Y5Ge3 (space group P6_3/mcm, hexagonal) / r2SCAN meta-GGA / mean energy of a set of vacancies: 1.71 eV
ZrCu16La7O32 (space group P1, triclinic) / r2SCANh / density: 6.58 g/cm³ / energy above competing phases: 16 meV/atom
Ti3PtN2 (space group P6_3/mmc, hexagonal), (10-10) surface / r2SCAN meta-GGA (remark: on (10−10), with the saddle 0.70 eV below the gas) / barrier to splitting gaseous H2O in r2SCAN: 0.00 eV
CrBaTeO6 (space group C2, monoclinic) / r2SCAN+U / calculated least direct gap: 1.22 eV / calculated band gap with spin-orbit coupling: 1.21 eV